Calculated properties

With r2SCAN+rVV10, we obtain for VCrMnGe (space group F-43m, no. 216) (remark: doubtful) a density of electronic states g(E) within roughly 0.4 eV on either side of the Fermi level of 0.503 states/eV per atom, a degree of spin polarisation around EF of -86.76 % and a largest atomic spin magnetic moment of 1.792 μ_B.